DFT results

Calculations on Ba on Al's site in Ga3AlP4 in P-43m (an ordered alloy) with DD-RSH-CAM (remark: a further charge may be stable; this method missed its lab check) yield a lowest thermodynamically stable charge state of -1 e.
Calculations on the cleavage of CH3CH(CH3)CH3* into CH3CH(CH2)CH3* and H* on Al/Cu-terminated η2-CuAl(001) (setting with b shortest and a longest) with RPBE//rev-vdW-DF2 (remark: the reactant is unbound in this method, so this means little) yield an activation barrier relative to the adsorbed reactant of 1.64 eV.